First-principles data

an adlayer of NH3 on Al/Ru-terminated RuAl(110), 1.01 nm² cell
functional: harmonic free energies on r2SCAN+rVV10//rev-vdW-DF2
remark: not checked against measurements; rough, and ignores reactions
θeq(200 °C, 10 Pa NH3): 1.0 per nm²
θeq(300 °C, 10 Pa NH3): 0.0 per nm²
θeq(400 °C, 10 Pa NH3): 0.0 per nm²